At the HISS level, interstitial H in amorphous In-Ga-Zn-O with an In:Ga:Zn atomic ratio of 2:2:1 (EF at the CBM, referenced to ½H2) (remark: a learned potential made the glass; not checked against measurements) shows a SD of E_form over sites (charge state +1) of 0.28 eV and a standard deviation of the formation energy over sites in charge state -1 (only hydride configurations counted for charge -1) of 0.44 eV. According to DFT-r2SCAN, single hydrogen atom at an oxygen vacancy site in amorphous In-Ga-Zn oxide, cation ratio In:Ga:Zn = 1:3:6 (EF − E_CBM = 0, vs. ½O2 and ½H2) (remark: a learned potential made the glass; not checked against measurements) has a SD of E_form over sites (charge state +1) of 0.33 eV. At the HISS level, F on O's site in amorphous In-Ga oxide (In:Ga = 3:1) (Fermi level at the conduction band minimum, against ½F2 and ½O2) (remark: a learned potential made the glass; not checked against measurements; some sites trap no further electrons; some of its traps are shallow in r2SCAN, and may ionise in a larger cell) shows a SD of E_form over sites (charge state -1) of 0.73 eV. At the DFT-HSE06 level, an O vacancy holding one H in amorphous In-Ga-Zn oxide (In:Ga:Zn = 1:1:4) (Fermi level at the conduction band minimum, against ½O2 and ½H2) (remark: a learned potential made the glass; not checked against measurements) shows a SD of E_form over sites (charge state +1) of 0.34 eV. According to DFT-HSE06, a substitutional H on an O site in amorphous indium gallium oxide (In/Ga = 1/2) (EF − E_CBM = 0, vs. ½O2 and ½H2) (remark: a learned potential made the glass; not checked against measurements; some of its traps are shallow in r2SCAN, and may ionise in a larger cell) has a SD of E_form over sites (charge state -1) of 0.58 eV. According to DFT-r2SCAN, the N_O defect in a-In-Ga-Zn-O with a cation ratio of In:Ga:Zn = 10:1:1 (EF − E_CBM = 0, vs. ½N2 and ½O2) (remark: a learned potential made the glass; not checked against measurements, and a related check on crystals missed; a single hole may be bound too weakly) has a SD of E_form over sites (charge state 0) of 0.21 eV. At the DFT-HSE06 level, F on O's site in amorphous In-Ga-Zn oxide (In:Ga:Zn = 3:1:2) (Fermi level at the conduction band minimum, against ½F2 and ½O2) (remark: a learned potential made the glass; not checked against measurements; some sites trap no further electrons) shows a SD of E_form over sites (charge state +1) of 0.37 eV. At the HSE06 (relaxed in HSE06) level, amorphous indium zinc oxide (5:1 In:Zn) with one O replaced by N (EF − E_CBM = 0, vs. ½N2 and ½O2) (remark: a learned potential made the glass; not checked against measurements, and a related check on crystals missed) shows a SD of E_form over sites (charge state +1) of 0.42 eV, a SD of E_form over sites (charge state 0) of 0.24 eV and a SD of E_form over sites (charge state -1) of 0.26 eV. According to DD-PBE0, interstitial H in amorphous In-Ga-Zn-O with an In:Ga:Zn atomic ratio of 2:1:1 (EF at the CBM, referenced to ½H2) (remark: a learned potential made the glass; not checked against measurements) has a SD of E_form over sites (charge state +1) of 0.24 eV and a standard deviation of the formation energy over sites in charge state -1 (only hydride configurations counted for charge -1) of 0.25 eV. According to DD-PBE0, two H sitting in one O vacancy of amorphous In-Zn oxide having In:Zn = 1:1 (EF − E_CBM = 0, vs. ½O2 and ½H2) (remark: a learned potential made the glass; not checked against measurements) has a SD of E_form over sites (charge state +2) of 0.22 eV and a SD of E_form over sites (charge state 0) of 0.48 eV. At the HISS level, interstitial F in amorphous In-Zn oxide (In:Zn = 1:5) (Fermi level at the conduction band minimum, against ½F2) (remark: a learned potential made the glass; not checked against measurements) shows a SD of E_form over sites (charge state -1) of 0.44 eV. According to HISS, interstitial Cl in non-crystalline In-Zn oxide of metal ratio In:Zn = 2:1 (EF at the CBM, referenced to ½Cl2) (remark: a learned potential made the glass; not checked against measurements) has a SD of E_form over sites (charge state -1) of 0.36 eV. According to DFT-r2SCAN, interstitial H in amorphous In-Ga-Zn oxide (In:Ga:Zn = 5:1:3) (Fermi level at the conduction band minimum, against ½H2) (remark: a learned potential made the glass; not checked against measurements) has a SD of E_form over sites (charge state +1) of 0.25 eV and a standard deviation of the formation energy over sites in charge state -1 (only hydride configurations counted for charge -1) of 0.21 eV. At the DFT-r2SCAN level, the N_O defect in a-In-Ga-Zn-O with a cation ratio of In:Ga:Zn = 3:1:1 (EF − E_CBM = 0, vs. ½N2 and ½O2) (remark: a learned potential made the glass; not checked against measurements, and a related check on crystals missed) shows a SD of E_form over sites (charge state +1) of 0.50 eV and a SD of E_form over sites (charge state -1) of 0.21 eV. At the HSE06 (relaxed in HSE06) level, an O vacancy holding one H in amorphous Ga-Zn oxide (Ga:Zn = 1:1) (Fermi level at the conduction band minimum, against ½O2 and ½H2) (remark: a learned potential made the glass; not checked against measurements; some of its traps are shallow in r2SCAN, and may ionise in a larger cell) shows a SD of E_form over sites (charge state -1) of 0.42 eV. At the HSE06 (relaxed in HSE06) level, single hydrogen atom at an oxygen vacancy site in amorphous In-Ga-Zn oxide, cation ratio In:Ga:Zn = 1:2:1 (EF − E_CBM = 0, vs. ½O2 and ½H2) (remark: a learned potential made the glass; not checked against measurements) shows a SD of E_form over sites (charge state +1) of 0.32 eV.